Computed values

We ran PBE0 on GdZr7O15F [P1] and found that its ΔE$_f$ is -3.6 eV per atom.
When the (101) surface of D022 TiAl3 [I4/mmm] is calculated with r²SCAN, the γ$_{surf}$ is 1.9 J m⁻².
We ran r²SCAN on the (0001) facet of hexagonal NiPt$_2$ [P6$_3$/mmc] and found that its γ$_{surf}$ is 1.0 J m⁻².
When the N$_\text{O}$ defect in monoclinic (COS)(CO$_2$)$_8$ [Cm] is calculated with the study of a defect (r2SCAN+rVV10, along one configuration coordinate), the FWHM of the defect emission band at room temperature is 0.38 eV and the Huang-Rhys factor of the defect is 3.0.
We ran r²SCAN on TaGa3 [P6/mmm] and found that its bulk modulus B$_0$ is 140 GPa.
We ran r²SCAN on the (201) facet of orthorhombic LaBiAl$_2$O$_6$ [Cmc2$_1$] and found that its γ$_{surf}$ is 1.3 J m⁻².
When orthorhombic Pa$_2$Ni$_8$CuSi [Pmmm] is calculated with r²SCAN, the volumetric mass density is 10.68 g cm⁻³, the energy relative to the most stable decomposition products is 21 meV atom⁻¹, the cohesive energy is 5.33 eV per atom and the total density of states (TDOS) at E$_F$ is 0.62 per eV per atom.
When tetragonal Ti$_2$Ni$_4$Pd$_5$Zn [P4/mmm] is calculated with r²SCAN, the shear modulus of elasticity is 80 GPa and the modulus of elasticity in tension is 212 GPa.
We ran r²SCAN on orthorhombic Sr$_{23}$HgSi$_8$O$_{40}$ [Pmm2] and found that its volumetric mass density is 5.01 g cm⁻³, its energy relative to the most stable decomposition products is 25 meV atom⁻¹ and its cohesive energy is 5.81 eV per atom.
When wurtzite BeTe [P63mc] (gap: HSE06, wavelength: 498, thickness: 500) is calculated with HSE06 (with r2SCAN's spin-orbit coupling added), the calculated E$_g$^SOC is 2.60 eV and the calculated band gap indirectness with SOC (E$_{dir}$ − E$_g$) is 0.66 eV. As measured, BeTe (zinc blende, F-43m) has a band gap of 2.8 eV (300 K, indirect, optical reflection).
We ran r²SCAN on NdRuO3 [Pnma] and found that its volumetric mass density is 7.97 g cm⁻³ and its energy relative to the most stable decomposition products is 49 meV atom⁻¹.
When tetragonal LaMgAlSiN$_4$ [I$\bar{4}$] is calculated with r2SCAN+U ΔSCF, scaled to measurement, the estimated energy of the first Ce³⁺ 4f–5d absorption band is 2.58 eV.
We ran r²SCAN on rhombohedral BaCo$_2$(AsO$_4$)$_2$ [R$\bar{3}$] and found that its volumetric mass density is 5.21 g cm⁻³, its energy relative to the most stable decomposition products is 1 meV atom⁻¹ and its cohesive energy is 4.81 eV per atom.
When Cs2Mg2Mo3O12 [P213] is calculated with r²SCAN, the bulk modulus B$_0$ is 43 GPa.
We ran HSE06 on cubic Zn$_4$P$_6$ON$_{12}$ [I$\bar{4}$3m] and found that its calculated minimum vertical gap between the valence and conduction bands is 4.70 eV.
We ran r2SCAN+rVV10 on Sr5Ta6O20 [P-1] and found that its shear modulus of elasticity is 81 GPa and its modulus of elasticity in tension is 202 GPa.